First-principles data

Compound & Space group & System & Method & Remark & Enthalpy of formation [eV/atom] & measured \\
\hline
magnesium metagermanate ilmenite & - & - & SevenNet-l3i5+D3(BJ) (machine-learned potential) & - & -2.2 & MgGeO3 (phase not stated): formation enthalpy -1208.3 kJ/mol (298 K) \\
Ti2NCl & P-6m2 & - & PET-OMat-S (machine-learned potential) & - & -1.1 & - \\
fluorite MgF2 & Fm-3m & - & DFT (PBE) & - & -3.4 & MgF2 (P42/mnm): formation enthalpy -1113 kJ/mol (298 K) \\
SiP2O7 & P63/m & started as P63 & PBE+D3(BJ) & - & -2.1 & - \\
TaMoS2Se2 & P3m1, no. 156 & - & rev-vdW-DF2 & - & -0.9 & - \\
KMn2O3 & R-3m, no. 166 & - & PBE+U & - & -1.8 & - \\
ordered Cd0.5Zn0.5Se & P3m1, no. 156 & - & SevenNet-l3i5+D3(BJ) (machine-learned potential) & - & -0.6 & - \\
InSbSe2Te & R3m, no. 160 & - & PET-OMat-S+D3(BJ) (machine-learned potential) & - & -0.3 & - \\
MgSnN2 (magnesium tin nitride) & P-6m2, no. 187 & - & DFT (PBEsol) & - & -0.3 & - \\
RuV2NbO8 & Cmmm & - & revPBE & doubtful: it includes the strain energy of another functional's geometry & -2.0 & - \\
AuAg3In4 & P3m1 & - & PET-OMat-S (machine-learned potential) & - & 0.0 & - \\
Tl2Al2SO3 & R-3m, no. 166 & - & SevenNet-0 (machine-learned potential) & - & -1.8 & - \\
Ca2ScNbO6 & P4/mmm & - & rSCAN & doubtful: it includes the strain energy of another functional's geometry & -3.2 & - \\
TiNbO4 & Cmmm & - & DFT (PBE) & - & -2.8 & - \\
AuCuSn2 & P-3m1, no. 164 & - & PET-OMAD-S (machine-learned potential) & - & -0.1 & - \\
BeTiCTe & I212121, no. 24 & - & PET-MAD-S 1.6 (machine-learned potential) & doubtful: it relaxed to a cell whose proportions differ from the given one's by over 8% & -0.1 & - \\